scandium tantalate [I41md], neutral tantalum vacancy defect (Vac_{Ta}), 36-atom cell, chemical potentials of the pure elements by MACE-MPA-0 (machine-learned potential) (remark: doubtful) -> formation energy 17.26 eV
ordered Sn0.5Si0.5O2 [P-421m], neutral oxygen vacancy defect (Vac_{O}) (3-fold site), calculated in a cell of 24 atoms by HSE06 hybrid DFT -> theoretical widest gap near the Fermi level 2.913 eV, theoretical gap between filled and empty levels 2.913 eV
Li2AgIn [F-43m] by DFT-LDA -> density of states within about 0.4 eV of the Fermi level 0.334 states/eV per atom
PdTiMoS6 [Cm], substitutional antimony on the sulfur site (Sb_{S}) (site 4 of 6), sublattice concentration 1/18 by PBE+D3(BJ) -> substitution energy 0.76 eV